At the HSE06 hybrid DFT level, a tellurium–aluminum defect pair (Te_Si–Al_Si) in diamond cubic Si [Fd-3m, #227] (charge 0, spin 1/2, about C3v symmetry, nucleus: Si with 4 Si at 2.36 Å, 4.49 Å from the atom with the most spin, mean of 3 alike) (remark: the cell is far too small for this state) shows a spin-up minus spin-down electron count in the atom's Voronoi cell of 0.003 electrons and a s-orbital spin population in the atom's PAW sphere of 0.002 electrons.
At the r2SCAN on r2SCAN+rVV10 geometries level, a free-standing (101) film of 5 cation layers cut from tetragonal (P42/nmc) ZrO2 (indexed on a 3.6 × 3.6 × 5.2 Å cell, with 4 × (O replaced by 2 F) on each face per 45 Å² cell) (remark: not checked against measurements; it may have no barrier to the lower form; only metastable) shows a vacuum-level difference ΔE_vac between the two sides (absolute value) of 0.02 eV.
According to optB88-vdW//rev-vdW-DF2, splitting of CH2NH2* into CH2* + NH2* on the mixed cobalt/silicon-terminated CoSi2(110) surface (remark: the same calculation in rev-vdW-DF2 missed its lab check) has an activation energy from the adsorbed reactant of 1.00 eV.
At the HSE06 on r2SCAN+rVV10 geometries level, HfO2 in the tetragonal P42/nmc phase with 12.5% aluminum and 6.25% tungsten substitution on the cation sublattice (stress-free, Hf26Al4W2O64 SQS supercell, one configuration) (remark: not checked against measurements; the tetragonal cell is distorted, and is tetragonal only on average) shows a top of the occupied states relative to that of the polar Pca2_1 phase, anion-aligned of -0.16 eV and a ΔE_C relative to the polar Pca21 phase (aligned at the anions) of 0.37 eV.
At the LAK with a full core hole on r2SCAN geometries level, an O atom (neighbours Zn at 1.96 Å (which has 4 O), In at 2.18 Å (5 O), In at 2.19 Å (6 O), In at 2.20 Å (5 O); 2.42 Å from the defect) at an O vacancy (charge +2; the missing O was bonded to 2 In and 2 Zn; nearest metals Zn at 2.1 Å, In at 2.4 Å, Zn at 2.5 Å, In at 2.7 Å and In at 3.2 Å) in amorphous In-Zn oxide (In:Zn = 2:1) (remark: such values missed their lab check; a learned potential made the glass) shows a chemical shift of the O K absorption edge onset vs. the same atom with the defect absent of -0.47 eV and an O K-edge absorption centroid shift relative to the same atom without the defect of -0.08 eV.
According to r2SCAN molecular dynamics, the recoil ejection of O from the surface of hydroxylated monoclinic HfO2(-111), 2.3 terminal and 2.3 bridging OH groups per square nanometre (O atom 1.75 Å below the topmost atom, with 3 O-Hf bonds to the surface, 10.97 eV recoil along the outward surface normal, 1.31 nm² cell, 0 K, single trajectory) has a kinetic energy of O along the surface normal at t = 4.77 fs of 9.73 eV, a kinetic energy of O along the surface normal at t = 10.07 fs of 7.00 eV, a kinetic energy of O along the surface normal at t = 15.37 fs of 4.65 eV, a kinetic energy of O along the surface normal at t = 23.38 fs of 2.86 eV, a kinetic energy of O along the surface normal at t = 32.38 fs of 2.18 eV and a kinetic energy of O along the surface normal at t = 42.88 fs of 1.68 eV.
According to r2SCAN meta-GGA, an O atom (bonded to 2 Ga and 1 Zn; 3.25 Å from the defect) at an O vacancy holding one H (charge -1; as H on metal; the missing O was bonded to 1 In, 2 Ga and 1 Zn; nearest metals Ga at 1.7 Å, Zn at 2.1 Å, In at 2.3 Å, Ga at 2.6 Å and Ga at 3.4 Å) in amorphous In-Ga-Zn oxide (In:Ga:Zn = 1:4:1) (remark: such values missed their lab check; a learned potential made the glass; metals trap two of the electrons, and in HSE06 such forms are almost never as stable as charge +1; includes a lasting rearrangement of the glass; the sign means little, as η is near 1) has a ¹⁷O NMR quadrupolar coupling parameter C_Q of 3.89 MHz and an asymmetry parameter η of the electric field gradient tensor of 0.90.
According to r2SCAN meta-GGA, vacancy-assisted antimony migration in Ti2N [P42/mnm, #136] (on the Ti sublattice, in a pair with one Ti vacancy) (remark: this method missed its lab check; may not be converged with the cell's size) has an activation energy of diffusion at a fixed vacancy concentration of 0.34 eV.